DFT (PBE) gives CrTiN2 (P4/mmm) a volume per atom of 9.3 Å³ per atom.